Computed values

Task: estimate the r2SCAN+rVV10 result for the band of the C-H stretch of CH bonded to two C and Ru (5 modes per cell) at the reacting site after the step RuCp2 → Ru(C5H5)* + C5H5* on bare Rh(111) (1.0 nm² cell) (remark: such values missed their lab check in r2SCAN+rVV10; the product may have lower forms).
Answer: harmonic wavenumber of the band's lowest mode 3211 cm-1 and harmonic wavenumber of the band's highest mode 3239 cm-1

Task: estimate the r2SCAN+rVV10 result for the band of the Hf-F stretch of F bonded to Hf and Mo (3 modes per cell) at the reacting site after the step O-H* + MoF6 → O-MoF5* + HF on hydroxylated (1̄11)-oriented monoclinic HfO₂ surface with 2.3 × 10¹⁴ terminal and 2.3 × 10¹⁴ bridging OH per cm² (in-plane cell area of 1.3 nm²) (remark: such values missed their lab check in r2SCAN+rVV10; other bonds also changed, which the equation doesn't show; the product may have lower forms; less sure, as it couples to atoms that were held).
Answer: harmonic wavenumber of the band's lowest mode 467 cm-1, harmonic wavenumber of the band's highest mode 508 cm-1, harmonic wavenumber (as seen by a field normal to the surface) 488 cm-1 and harmonic wavenumber (as seen by a field parallel to the surface) 475 cm-1

Q: What does r2SCAN+rVV10 give for the band of the antisymmetric deformation of CH3 bonded to Si (6 modes per cell) at the reacting site before the step O-SiMe3* + AlCl3 → O-AlCl2* + SiMe3Cl (earlier: SiMe3(NMe2) binds at O-H and loses NMe2 as HNMe2) on hydroxylated α-cristobalite SiO₂(101) (single silanols, 4.9 OH/nm²) (in-plane cell area of 1.6 nm²) (remark: such values missed their lab check in r2SCAN+rVV10)?
A: The harmonic wavenumber of the band's lowest mode is 1434 cm-1, the harmonic wavenumber of the band's highest mode is 1465 cm-1, the harmonic wavenumber (as seen by a field normal to the surface) is 1460 cm-1 and the harmonic wavenumber (as seen by a field parallel to the surface) is 1449 cm-1.

Task: estimate the r2SCAN+rVV10 result for the band of the antisymmetric Mo-F stretch of F bonded to Mo (mixed with the bend of OH bonded to two Al; the higher in wavenumber of 2 such; 2 modes per cell) at the reacting site after the step O-H* + MoF6 → O-MoF5* + HF on hydroxylated α-Al₂O₃(0001) (15.3 bridging OH/nm²) (in-plane cell area of 1.4 nm²) (remark: such values missed their lab check in r2SCAN+rVV10; the product may have lower forms; less sure, as it couples to atoms that were held).
Answer: harmonic wavenumber of the band's lowest mode 610 cm-1 and harmonic wavenumber of the band's highest mode 619 cm-1

Q: What does r2SCAN+rVV10 give for the band of the rock of CH3 bonded to Si and W (the lower in wavenumber of 2 such; 3 modes per cell) at the reacting site after the step SiMe3(NMe2) → SiMe3* + NMe2* on adsorbate-free W(110) (in-plane cell area of 1.1 nm²) (remark: such values missed their lab check in r2SCAN+rVV10; the product may have lower forms)?
A: The harmonic wavenumber of the band's lowest mode is 718 cm-1 and the harmonic wavenumber of the band's highest mode is 769 cm-1.

Task: estimate the r2SCAN+rVV10 result for the band of the rock of CH3 bonded to Ga (mixed with the Ga-O stretch of OH bonded to Ga; the lower in wavenumber of 2 such; 2 modes per cell) at the reacting site before the step O-GaMe2* + H2O → O-GaMe(OH)* + CH4 (earlier: GaMe3 binds at O-H and loses Me as CH4) on a-InGaZnO₄ terminated by OH at an areal density of 6.9 nm⁻² (in-plane cell area of 1.2 nm²) (remark: such values missed their lab check in r2SCAN+rVV10; one small patch, and a learned potential made the glass).
Answer: harmonic wavenumber of the band's lowest mode 688 cm-1 and harmonic wavenumber of the band's highest mode 696 cm-1

Task: estimate the r2SCAN+rVV10 result for the band of the bend of CH bonded to two C and Pt (the 6th highest in wavenumber of 7 such; 2 modes per cell) at the reacting site after the step Pt(MeCp)Me3 → Pt(MeCp)Me2* + Me* on Ru(0001), with a quarter layer of O in hcp hollows (2×2) (1.0 nm² cell) (remark: such values missed their lab check in r2SCAN+rVV10; the product may have lower forms).
Answer: harmonic wavenumber of the band's lowest mode 871 cm-1 and harmonic wavenumber of the band's highest mode 892 cm-1

Q: What does r2SCAN+rVV10 give for the band of the bend of SiH bonded to three Si (2 modes per cell) at the reacting site before the step Cl* + H* → HCl(g) (at two top atoms that face each other across a trough (Ge-Cl and Ge-H)) on otherwise H-covered Si(110) (1.3 nm² cell)?
A: The harmonic wavenumber of the band's lowest mode is 616 cm-1 and the harmonic wavenumber of the band's highest mode is 633 cm-1.

Task: estimate the r2SCAN+rVV10 result for the band of the umbrella of CH3 bonded to Si (3 modes per cell) at the reacting site after the step N-H* + SiMe3(NMe2) → N-SiMe3* + HNMe2 on (101̄0)-oriented β-Si₃N₄ with 4.5 NH₂ and 4.5 NH surface species per nm² (in-plane cell area of 1.3 nm²) (remark: such values missed their lab check in r2SCAN+rVV10; the product may have lower forms).
Answer: harmonic wavenumber of the band's lowest mode 1255 cm-1, harmonic wavenumber of the band's highest mode 1273 cm-1, harmonic wavenumber (as seen by a field normal to the surface) 1272 cm-1 and harmonic wavenumber (as seen by a field parallel to the surface) 1263 cm-1

Task: estimate the r2SCAN+rVV10 result for the band of the symmetric Ge-F stretch of F bonded to two Ge (6 modes per cell) on fluorinated rutile GeO2(110), with 5.6 terminal F and 5.6 bridging F per nm² (in-plane cell area of 1.1 nm²) (remark: such values missed their lab check in r2SCAN+rVV10).
Answer: harmonic wavenumber of the band's lowest mode 509 cm-1 and harmonic wavenumber of the band's highest mode 541 cm-1

Task: estimate the r2SCAN+rVV10 result for the band of the antisymmetric deformation of CH3 bonded to N (12 modes per cell) at the reacting site after the step S-H* + Hf(NMe2)4 → S-Hf(NMe2)3* + HNMe2 on Ge(100)-(2×1) with coadsorbed SH and H (one pair per dimer, all SH along one edge of the dimer row) (in-plane cell area of 1.3 nm²) (remark: the product may have lower forms).
Answer: harmonic wavenumber of the band's lowest mode 1441 cm-1, harmonic wavenumber of the band's highest mode 1507 cm-1, harmonic wavenumber (as seen by a field normal to the surface) 1476 cm-1 and harmonic wavenumber (as seen by a field parallel to the surface) 1489 cm-1

Q: What does r2SCAN+rVV10 give for the band of the umbrella of CH3 bonded to Si (3 modes per cell) at the reacting site after the step SiMe3(NMe2) → SiMe3* + NMe2* on bare Cu(110) (1.1 nm² cell) (remark: such values missed their lab check in r2SCAN+rVV10; the product may have lower forms)?
A: The harmonic wavenumber of the band's lowest mode is 1234 cm-1 and the harmonic wavenumber of the band's highest mode is 1248 cm-1.